Computed values

r²SCAN on r²SCAN+rVV10 geometries run on bare Ru(0001) surface, reacted SiH2(NMe2)2 (split into C4H13N2Si (on Ru) and H (on Ru)), θ = 0.99 nm⁻² (remark: other products may be lower) finished: post-adsorption work function φ = 3.90 eV
r²SCAN on r²SCAN+rVV10 geometries run on bare Co(0001), reacted Mo(CO)6 (split into C5MoO5 (on Co) and CO (on Co)), coverage 1.19 per nm² (remark: other products may be lower) finished: post-adsorption work function φ = 5.40 eV
r²SCAN on r²SCAN+rVV10 geometries run on clean (001)-oriented C54 TiSi2 surface, adsorbed atomic F, θ = 0.64 nm⁻² (remark: the thin slab distorts; the surface is metastable, as it has a lower form) finished: post-adsorption work function φ = 4.02 eV
r²SCAN on r²SCAN+rVV10 geometries run on Ir(111)-(2×2) with 0.25 ML of O in fcc sites, intact adsorbed SO2, θ = 0.98 nm⁻² (remark: a bond of the surface opens) finished: post-adsorption work function φ = 5.88 eV